Calculated properties

Within DFT-r2SCAN, a neutral Ni-on-Se antisite in NbNi2Te2Se [#2] (36 atoms per supercell, pure elements as reference) (remark: doubtful: it includes the strain energy of another functional's geometry) is found to have an E_form of 3.20 eV.
Within DFT-r2SCAN, a neutral native Mg interstitial in CaMg8Al4 [#12] (26 atoms per supercell, pure elements as reference) is found to have an E_form of 2.00 eV.